{"compound": "ReIn6O12", "space_group": "R-3", "system": "neutral missing oxygen atom (4-fold site), cell size N_atoms = 38", "method": "EV93", "net spin magnetic moment per cell [μB]": 1.999, "largest on-site spin moment [μB]": 0.803}